First-principles data

1. weberite-type La₃NbO₇ [Pnma], CB electrons: r²SCAN with spin–orbit coupling Seebeck coefficient α for a doping density of 1e+18/cm³ at 900 K -762 μV K⁻¹, Seebeck coefficient α for a doping density of 1e+19/cm³ at 900 K -564 μV K⁻¹, Seebeck coefficient α for a doping density of 1e+20/cm³ at 900 K -366 μV K⁻¹, Seebeck coefficient α for a doping density of 1e+21/cm³ at 900 K -172 μV K⁻¹
2. LuBi2O4I [P4/mmm], electrons: HSE06 with spin–orbit coupling Seebeck coefficient α for a doping density of 1e+18/cm³ at 900 K -474 μV K⁻¹, Seebeck coefficient α for a doping density of 1e+19/cm³ at 900 K -280 μV K⁻¹, Seebeck coefficient α for a doping density of 1e+20/cm³ at 900 K -111 μV K⁻¹
3. ordered MoSe₁.₅S₀.₅ [P3m1], hole-type charge carriers: HSE06 with spin–orbit coupling Seebeck coefficient α for a doping density of 1e+18/cm³ at 900 K 623 μV K⁻¹, Seebeck coefficient α for a doping density of 1e+19/cm³ at 900 K 441 μV K⁻¹, Seebeck coefficient α for a doping density of 1e+20/cm³ at 900 K 252 μV K⁻¹, Seebeck coefficient α for a doping density of 1e+21/cm³ at 900 K 107 μV K⁻¹
4. Li₂ZrF₆ [C2/c], hole-type charge carriers: r²SCAN with spin–orbit coupling (remark: The holes are so heavy that they may hop rather than move in bands, which the calculation assumes) Seebeck coefficient α for a doping density of 1e+18/cm³ at 900 K 875 μV K⁻¹, Seebeck coefficient α for a doping density of 1e+19/cm³ at 900 K 676 μV K⁻¹, Seebeck coefficient α for a doping density of 1e+20/cm³ at 900 K 478 μV K⁻¹, Seebeck coefficient α for a doping density of 1e+21/cm³ at 900 K 281 μV K⁻¹
5. CsVO₃ [Pbcm], CB electrons: r²SCAN with spin–orbit coupling (remark: The electrons are so heavy that they may hop rather than move in bands, which the calculation assumes) Seebeck coefficient α for a doping density of 1e+18/cm³ at 900 K -834 μV K⁻¹, Seebeck coefficient α for a doping density of 1e+19/cm³ at 900 K -636 μV K⁻¹, Seebeck coefficient α for a doping density of 1e+20/cm³ at 900 K -437 μV K⁻¹, Seebeck coefficient α for a doping density of 1e+21/cm³ at 900 K -236 μV K⁻¹
6. CdGaSbTe [R3m], CB electrons: HSE06 with spin–orbit coupling Seebeck coefficient α for a doping density of 1e+18/cm³ at 900 K -242 μV K⁻¹, Seebeck coefficient α for a doping density of 1e+19/cm³ at 900 K -146 μV K⁻¹
7. LiSrAlF₆ [P3̄1c], CB electrons: r²SCAN with spin–orbit coupling Seebeck coefficient α for a doping density of 1e+18/cm³ at 900 K -568 μV K⁻¹, Seebeck coefficient α for a doping density of 1e+19/cm³ at 900 K -371 μV K⁻¹, Seebeck coefficient α for a doping density of 1e+20/cm³ at 900 K -186 μV K⁻¹
8. Ag₂ZnSiO₄ [I4̄], CB electrons: r²SCAN with spin–orbit coupling (remark: The undoped crystal's own electrons and holes change the coefficient by 10 μV/K or more up to 10¹⁸ per cm³ at 900 K, and the second set's often at heavier doping and lower temperature too. Those values hang on the gap, and on giving electrons and holes the same relaxation time. r2SCAN usually makes a gap too narrow. HSE06 gives these bands a gap of 2.06 eV) Seebeck coefficient α for a doping density of 1e+18/cm³ at 900 K -405 μV K⁻¹, Seebeck coefficient α for a doping density of 1e+19/cm³ at 900 K -300 μV K⁻¹, Seebeck coefficient α for a doping density of 1e+20/cm³ at 900 K -129 μV K⁻¹
9. Ba₃Te₂S [P3̄m1], hole-type charge carriers: HSE06 with spin–orbit coupling Seebeck coefficient α for a doping density of 1e+18/cm³ at 900 K 618 μV K⁻¹, Seebeck coefficient α for a doping density of 1e+19/cm³ at 900 K 421 μV K⁻¹, Seebeck coefficient α for a doping density of 1e+20/cm³ at 900 K 239 μV K⁻¹, Seebeck coefficient α for a doping density of 1e+21/cm³ at 900 K 114 μV K⁻¹
10. Li2B6O9F2 [Cc], electrons: HSE06 with spin–orbit coupling Seebeck coefficient α for a doping density of 1e+18/cm³ at 900 K -580 μV K⁻¹, Seebeck coefficient α for a doping density of 1e+19/cm³ at 900 K -383 μV K⁻¹, Seebeck coefficient α for a doping density of 1e+20/cm³ at 900 K -193 μV K⁻¹, Seebeck coefficient α for a doping density of 1e+21/cm³ at 900 K -41 μV K⁻¹
11. CsCuS4 [P212121], holes: HSE06 with spin–orbit coupling (remark: The holes are so heavy that they may hop rather than move in bands, which the calculation assumes) Seebeck coefficient α for a doping density of 1e+18/cm³ at 900 K 832 μV K⁻¹, Seebeck coefficient α for a doping density of 1e+19/cm³ at 900 K 633 μV K⁻¹, Seebeck coefficient α for a doping density of 1e+20/cm³ at 900 K 435 μV K⁻¹, Seebeck coefficient α for a doping density of 1e+21/cm³ at 900 K 236 μV K⁻¹
12. ordered W₀.₇₅Mo₀.₂₅S₂ [P6̄m2], CB electrons: HSE06 with spin–orbit coupling Seebeck coefficient α for a doping density of 1e+18/cm³ at 900 K -664 μV K⁻¹, Seebeck coefficient α for a doping density of 1e+19/cm³ at 900 K -468 μV K⁻¹, Seebeck coefficient α for a doping density of 1e+20/cm³ at 900 K -281 μV K⁻¹, Seebeck coefficient α for a doping density of 1e+21/cm³ at 900 K -136 μV K⁻¹
13. Ba₂S₃ [I4₁md], CB electrons: HSE06 with spin–orbit coupling Seebeck coefficient α for a doping density of 1e+18/cm³ at 900 K -763 μV K⁻¹, Seebeck coefficient α for a doping density of 1e+19/cm³ at 900 K -564 μV K⁻¹, Seebeck coefficient α for a doping density of 1e+20/cm³ at 900 K -365 μV K⁻¹, Seebeck coefficient α for a doping density of 1e+21/cm³ at 900 K -163 μV K⁻¹
14. TlPt₂Se₃ [P3̄m1], hole-type charge carriers: HSE06 with spin–orbit coupling Seebeck coefficient α for a doping density of 1e+18/cm³ at 900 K 425 μV K⁻¹, Seebeck coefficient α for a doping density of 1e+19/cm³ at 900 K 451 μV K⁻¹, Seebeck coefficient α for a doping density of 1e+20/cm³ at 900 K 266 μV K⁻¹, Seebeck coefficient α for a doping density of 1e+21/cm³ at 900 K 99 μV K⁻¹
15. Li5AlS4 [P21/m], electrons: r²SCAN with spin–orbit coupling Seebeck coefficient α for a doping density of 1e+18/cm³ at 900 K -636 μV K⁻¹, Seebeck coefficient α for a doping density of 1e+19/cm³ at 900 K -439 μV K⁻¹, Seebeck coefficient α for a doping density of 1e+20/cm³ at 900 K -252 μV K⁻¹, Seebeck coefficient α for a doping density of 1e+21/cm³ at 900 K -101 μV K⁻¹
16. NaLi2AsO4 [Pmn21], electrons: r²SCAN with spin–orbit coupling Seebeck coefficient α for a doping density of 1e+18/cm³ at 900 K -555 μV K⁻¹, Seebeck coefficient α for a doping density of 1e+19/cm³ at 900 K -358 μV K⁻¹, Seebeck coefficient α for a doping density of 1e+20/cm³ at 900 K -173 μV K⁻¹